## cubic Nb3Au in Pm-3n, #223, zinc on the niobium site (ZnNb), site fraction 1/24
HSE06 hybrid DFT results
density of states within about 0.4 eV of the Fermi energy: 0.882 states/eV per atom